First-principles data

Calculations on the (100) face of titanium silicide Ti5Si [Cmmm, #65] (3.9 Å film) with DFT-PBEsol yield a density of states within about 0.2 eV of the Fermi level of 1.458 states/eV per atom. With DFT-PBEsol, we obtain for the (010) face of In-Au-Sn compound In2Au2Sn [P2_1/m, #11] (7.1 Å film) a calculated band gap of 0.00 eV. Calculations on the zinc cadmium tin oxide ZnCd5SnO8 [Immm, #71] with DFT-HSE06 yield a mean distance from Zn to its 6 nearest neighbours of 2.254 Å. With DFT-HSE06, we obtain for a film with its surfaces parallel to the (010) planes of magnesium cadmium zinc telluride MgCdZn3Te5 (about 9 Å thick (on the ordered crystal's own axes)) a calculated band gap of 2.78 eV. Calculations on the cobalt nickel oxide CoNi4O8 [C2/m, #12] with DFT-r2SCAN (remark: doubtful: two programs disagree under PBEsol) yield a density of states within about 0.4 eV of the Fermi level of 0.261 states/eV per atom and a spin polarisation near the Fermi level of 55.27 %. With DFT-PBEsol, we obtain for Al_Co (next to 6 Co and 6 Fe) in Fe-Co-Pt compound Fe2Co5Pt [R3m, #160] (5% Al) a density of states within about 0.4 eV of the Fermi level of 1.178 states/eV per atom, a spin polarisation near the Fermi level of -48.66 %, a net spin moment of the cell of 50.99 μB and a largest spin moment on one atom of 2.391 μB. With DFT-PBEsol, we obtain for the (110) face of palladium tin phosphide Pd7SnP2 [Fmmm, #69] (5.9 Å film) a calculated band gap of 0.00 eV. Calculations on neutral Va_Al (5-fold site) in aluminum oxide Al2O3 [P6_3/mmc, #194] (40-atom cell, Al-rich) with DFT (LDA) (remark: doubtful: it includes the strain energy of another functional's geometry) yield a formation energy of 12.58 eV. Calculations on neutral Va_O in tetragonal BiOCl [P4/nmm, #129] (24-atom cell, from the pure elements) with DFT (LDA) yield a formation energy of 4.24 eV. Calculations on Ba4Sn3SiGe4 [P1] with PET-OMat-S (machine-learned potential) yield a volume of 31.4 Å³ per atom. Calculations on the Sr-Au-Zn-Sn compound Sr2Au3Zn4Sn [P-4m2, #115] with DFT-HSE06 yield a density of states within about 0.4 eV of the Fermi level of 0.373 states/eV per atom. Calculations on neutral Va_Mn in calcium manganese nickel phosphide CaMnNiP2 [I-4m2, #119] (25-atom cell) with PBEsol+DMFT yield a largest lasting moment of a d shell in the paramagnet of 0.668 μB and a largest instantaneous moment of a d shell of 2.013 μB. Calculations on Mg3ZnSe3Te [Pm, #6] with DFT-r2SCAN yield a volume of 27.0 Å³ per atom. Calculations on a two-dimensional crystal of SrCdAsI [R-3m, #166] (2 layers) with HSE12 yield a calculated band gap of 1.68 eV. With vdW-DF2, we obtain for the silver manganese titanium sulfide AgMnTiS4 [Imma, #74] a density of states within about 0.4 eV of the Fermi level of 0.580 states/eV per atom and a largest spin moment on one atom of 2.700 μB. With r2SCAN+rVV10, we obtain for WMo2S4Te2 [Cm, #8] a calculated smallest direct gap of 1.493 eV.